Q: What does r2SCAN give for Co1 Ir1 V1 (P63/mmc) ((0001) biaxial strain, ε = +0.75%) (remark: without LO-TO splitting)?
A: The maximum zone-center phonon frequency (no LO-TO splitting) is 288 cm^-1.

Task: estimate the HSE03 result for ordered HgGa0.5Al0.5 (C2/m) (remark: without LO-TO splitting).
Answer: maximum zone-center phonon frequency (no LO-TO splitting) 224 cm^-1

Task: estimate the r2SCAN result for B6 Cr3 Mo2 W1 (C2) (remark: without LO-TO splitting).
Answer: maximum zone-center phonon frequency (no LO-TO splitting) 792 cm^-1

Q: What does PET-OMat-S (machine-learned potential) give for Ir1 N2 (P21/c) (-1.5% strain applied along the [100] axis) (remark: without LO-TO splitting)?
A: The maximum zone-center phonon frequency (no LO-TO splitting) is 865 cm^-1.

Q: What does r2SCAN+rVV10 give for HfTi4Se10 (P-3m1) (on the lattice of HfZr4Se10) (remark: without LO-TO splitting)?
A: The maximum zone-center phonon frequency (no LO-TO splitting) is 263 cm^-1.

Task: estimate the r2SCAN result for chalcopyrite CuAlSe2 (I-42d) (uniaxially strained by +2.25% along [110], zero transverse strain) (remark: without LO-TO splitting).
Answer: maximum zone-center phonon frequency (no LO-TO splitting) 356 cm^-1

Task: estimate the PBEsol result for S1 Sn1 Te1 (I212121) (remark: without LO-TO splitting).
Answer: maximum zone-center phonon frequency (no LO-TO splitting) 313 cm^-1

Q: What does r2SCAN give for Cr1 Ta7 (Cmmm) (remark: without LO-TO splitting)?
A: The maximum zone-center phonon frequency (no LO-TO splitting) is 216 cm^-1.

Task: estimate the SevenNet-l3i5 (machine-learned potential) result for As2 Ca1 Mn2 (P-3m1) (remark: not the ground state; without LO-TO splitting).
Answer: maximum zone-center phonon frequency (no LO-TO splitting) 234 cm^-1

Task: estimate the PBEsol result for F6 Rh1 Zn1 (R-3) ((0001) biaxial strain, ε = +1.6%) (remark: without LO-TO splitting).
Answer: maximum zone-center phonon frequency (no LO-TO splitting) 599 cm^-1

Task: estimate the HSE06+D3(BJ) result for Bi1 I2 O2 Y1 (P4mm) (remark: without LO-TO splitting).
Answer: maximum zone-center phonon frequency (no LO-TO splitting) 490 cm^-1

Task: estimate the PBEsol result for Ag1 Ni5 (P4/mmm) (lattice parameters set to Ni5Cu values) (remark: without LO-TO splitting).
Answer: maximum zone-center phonon frequency (no LO-TO splitting) 340 cm^-1

Q: What does PBEsol give for Al2 Cu1 Ti1 (P4/mmm) (remark: without LO-TO splitting)?
A: The maximum zone-center phonon frequency (no LO-TO splitting) is 382 cm^-1.

Task: estimate the PBEsol result for In1 S1 Sc2 (R3m) (remark: without LO-TO splitting).
Answer: maximum zone-center phonon frequency (no LO-TO splitting) 368 cm^-1

Q: What does HSE06 give for Co2 Fe1 N1 Pd1 (P4/mmm) (remark: doubtful: the differences between the cells may be largely numerical noise or rounding; without LO-TO splitting)?
A: The maximum zone-center phonon frequency (no LO-TO splitting) is 687 cm^-1.

Task: estimate the r2SCAN result for ordered HgS0.25Se0.75 (R3m) (lattice parameters set to Cd4SSe3 values) (remark: without LO-TO splitting).
Answer: maximum zone-center phonon frequency (no LO-TO splitting) 253 cm^-1

Task: estimate the HSE06 result for Sn2SiC (P3m1) (+2% uniaxial strain along [0001], other dimensions held) (remark: without LO-TO splitting).
Answer: maximum zone-center phonon frequency (no LO-TO splitting) 537 cm^-1

Task: estimate the PBEsol result for Pb2 S3 Zn1 (Immm) (remark: without LO-TO splitting).
Answer: maximum zone-center phonon frequency (no LO-TO splitting) 256 cm^-1

Q: What does MACE-MPA-0 (machine-learned potential) give for L12 CrNi3 (Pm-3m) (remark: without LO-TO splitting)?
A: The maximum zone-center phonon frequency (no LO-TO splitting) is 251 cm^-1.

Q: What does HSE06 give for Pd1 Rh3 Y4 (P4/mmm) (remark: without LO-TO splitting)?
A: The maximum zone-center phonon frequency (no LO-TO splitting) is 208 cm^-1.

Q: What does rVV10 give for ordered Sn0.5Ge1.5O3 (R3) (remark: without LO-TO splitting)?
A: The maximum zone-center phonon frequency (no LO-TO splitting) is 602 cm^-1.

Task: estimate the HSE06 result for TiVC2 (R-3m) (remark: without LO-TO splitting).
Answer: maximum zone-center phonon frequency (no LO-TO splitting) 775 cm^-1

Q: What does PBEsol give for Li2GaAlO4 (I-4) (remark: without LO-TO splitting)?
A: The maximum zone-center phonon frequency (no LO-TO splitting) is 712 cm^-1.

Task: estimate the r2SCAN result for Cs1 F5 Pb2 (I4/mmm) (-0.8% strain applied along the [100] axis) (remark: without LO-TO splitting).
Answer: maximum zone-center phonon frequency (no LO-TO splitting) 303 cm^-1